A substitutional Ga dopant next to Co at an interstitial site in Si (charge 0, spin 1, about C3v symmetry, nucleus: Co with 1 Ga at 2.43 Å and 9 Si at 2.45 to 2.76 Å, part of the defect and with the most spin) was studied in DD-PBE0 on HSE06 geometries (remark: transition-metal guests' couplings missed their lab check; the orbital term is left out, and may be large), where its isotropic hyperfine coupling constant of ⁵⁹Co equals -114 MHz and its ⁵⁹Co anisotropic HFCC T (A<sub>∥</sub> = a<sub>iso</sub> + 2T) equals 11.5 MHz.